{"compound": "ordered Mg0.5Cd0.25Zn0.25O", "space_group": "Amm2, #38", "method": "r2SCAN meta-GGA", "remark": "without LO-TO splitting", "highest Γ-point phonon frequency [1/cm]": 582}
{"compound": "YRu2Sb2", "space_group": "I4/mmm, #139", "method": "HSEsol", "remark": "without LO-TO splitting", "highest Γ-point phonon frequency [1/cm]": 279}
{"compound": "Cs2K2OAt2", "space_group": "I4/mmm, #139", "method": "HSE06 hybrid DFT", "remark": "without LO-TO splitting", "highest Γ-point phonon frequency [1/cm]": 266}
{"compound": "ordered Mg0.2Cd0.2Hg0.6S", "space_group": "R3m, #160", "system": "-3% biaxial strain parallel to (10-10)", "method": "GGA-PBEsol", "remark": "without LO-TO splitting", "highest Γ-point phonon frequency [1/cm]": 362}